Simulation summary

At the HISS level, Si on Al's site near the interface of amorphous Al2O3 on amorphous InGaZnO4 (0.5 Å into the amorphous Al2O3 from interface 2, at a site bonded to 4 O) (remark: one site in one model; shallow levels aren't counted) shows a stable charge across the gap of amorphous InGaZnO4 of 1 e.

According to TASK, Si on Ga's site near the interface of amorphous SiO2 on amorphous InGaZnO4 (6.2 Å into the amorphous InGaZnO4 from interface 2, at a site bonded to 5 O) (remark: one site in one model; shallow levels aren't counted) has a stable charge across the gap of amorphous InGaZnO4 of 1 e.